First-principles data

tetragonal Ag1 Ti1 Zr1 [P4/nmm, no. 129], (001) facet, 9.3 Å slab; GGA-PBEsol; work function Φ 4.34 eV
rhombohedral Al1 O1 Zr6 [R-3, no. 148], (11-20) facet, 4.2 Å slab; HISS; work function Φ 3.58 eV
Au1 Ca1 Zn3, (100) thin film, t ≈ 8 Å, outermost Au atoms replaced with Cu; GGA-PBEsol; work function Φ 3.58 eV
tetragonal Br2 Ca3 Cu2 O4 [I4/mmm, no. 139], two-dimensional crystal, 2 layers thick; HSE12s; work function Φ 5.85 eV
tetragonal Ba1 Ir1 Rh1 Si2 [I-4m2, no. 119], (100) facet, 4.1 Å slab; r²SCAN; work function Φ 4.50 eV
tetragonal Ag4 Au4 Pd1 [I4/mmm, no. 139], (001) facet, 8.0 Å slab; optPBE-vdW; work function Φ 4.87 eV
Sc2PdAu [P4/mmm], (110) surface, 4.7 Å film; HSE06; work function Φ 3.47 eV
rhombohedral La2 P1 Te1 [R3m, no. 160], (11-20) facet, 4.2 Å slab; r2SCAN+SOC; work function Φ 3.12 eV